Simulation summary

We ran PBE0-D3(BJ) on r2SCAN+rVV10 geometries on one He atom in amorphous MgSiO3 (remark: not checked against measurements; a learned potential made the glass) and found that its energy of solution at the energetically preferred site (w.r.t. the free gas, negative means bound, median of 5 model cells) is 0.02 eV.
We ran rev-vdW-DF2 on r2SCAN+rVV10 geometries on one H2 molecule in amorphous phase of Y2O3 (remark: not checked against measurements; a learned potential made the glass; for the intact gas, which may also react with the glass; in some cells counted from a lower form of the glass) and found that its energy of solution at the energetically preferred site (w.r.t. the free gas, negative means bound, median of 5 model cells) is 0.07 eV.
When one H2O molecule in amorphous phase of TiSi2O6 is calculated with rev-vdW-DF2 on r2SCAN+rVV10 geometries (remark: not checked against measurements; a learned potential made the glass), the energy of solution at the energetically preferred site (w.r.t. the free gas, negative means bound, median of 5 model cells) is -0.95 eV.
When one Ar atom in amorphous Sc2O3 is calculated with PBE0-D3(BJ) on r2SCAN+rVV10 geometries (remark: not checked against measurements; a learned potential made the glass), the energy of solution at the energetically preferred site (w.r.t. the free gas, negative means bound, median of 5 model cells) is 1.78 eV.
When one Ne atom in amorphous phase of Ta2O5 is calculated with PBE0-D3(BJ) on r2SCAN+rVV10 geometries (remark: not checked against measurements; a learned potential made the glass), the energy of solution at the energetically preferred site (w.r.t. the free gas, negative means bound, median of 5 model cells) is 0.02 eV.